## SnZrSe4, nanosheet, +4.8% uniaxial strain in its plane, at right angles to a shortest lattice vector, other dimensions held
PBEsol results
D(E) averaged from about 0.2 eV below to about 0.2 eV above EF: 0.196 states/eV per atom
ΔE vs. the undeformed cell: 14.87 meV atom⁻¹
uniaxial stress (tension positive): 2.343 N/m

## Co2SSb2O (Pm), -0.75% biaxial strain in the (010) plane
PBEsol results
remark: doubtful
D(E) averaged from about 0.2 eV below to about 0.2 eV above EF: 0.235 states/eV per atom

## Sn (P63/mmc)
LDA results
D(E) averaged from about 0.2 eV below to about 0.2 eV above EF: 0.036 states/eV per atom

## MoHfN2 (P-6m2)
r2SCAN results
D(E) averaged from about 0.2 eV below to about 0.2 eV above EF: 0.394 states/eV per atom
avg. Fermi velocity vF: 4.520 10⁵ m/s

## Zr2VCN2 (P3m1)
PBE results
D(E) averaged from about 0.2 eV below to about 0.2 eV above EF: 0.414 states/eV per atom
isotropically averaged Drude plasma energy: 4.165 eV
basal-plane Drude plasma energy ħω_p: 4.392 eV
unscreened plasma frequency along c: 3.670 eV
mean ρ0 × λ over crystal directions: 12.59 10⁻¹⁶ Ω m²
ρλ figure of merit for basal-plane transport: 10.99 10⁻¹⁶ Ω m²

## Ru2TiTa (P4/mmm), +1.5% biaxial strain in the (100) plane
LDA results
D(E) averaged from about 0.2 eV below to about 0.2 eV above EF: 0.793 states/eV per atom
ΔE vs. the undeformed cell: 8.127 meV atom⁻¹
average in-plane normal stress (+ tensile, − compressive): 5.848 GPa

## Al2AsN (Cm), -0.5% biaxial strain in the (010) plane
optB88-vdW results
D(E) averaged from about 0.2 eV below to about 0.2 eV above EF: 0.025 states/eV per atom

## awaruite (FeNi3)
PBEsol results
D(E) averaged from about 0.2 eV below to about 0.2 eV above EF: 0.710 states/eV per atom
avg. Fermi velocity vF: 3.388 10⁵ m/s
spin polarization near EF: -58.72 %
highest spin magnetic moment among all atomic sites: 2.863 μB
measured: ordered moment 2.97 μB (Cu3Au type (L1_2), for Fe, 298 K, neutron diffraction and magnetization)

## Mo2Re2TaP5 (Amm2), at 7.5 GPa
LDA results
D(E) averaged from about 0.2 eV below to about 0.2 eV above EF: 0.510 states/eV per atom

## Sn2GePb5 (Pmm2), +2% biaxial strain in the (001) plane
PBE results
D(E) averaged from about 0.2 eV below to about 0.2 eV above EF: 0.235 states/eV per atom
ΔE vs. the undeformed cell: 3.467 meV atom⁻¹
average in-plane normal stress (+ tensile, − compressive): 0.672 GPa

## BaTaO3 (Pm-3m)
SCAN results
remark: doubtful
D(E) averaged from about 0.2 eV below to about 0.2 eV above EF: 0.232 states/eV per atom

## Ni6PtFe (Fm-3m)
WC results
D(E) averaged from about 0.2 eV below to about 0.2 eV above EF: 1.116 states/eV per atom
spin polarization near EF: -69.41 %
highest spin magnetic moment among all atomic sites: 3.046 μB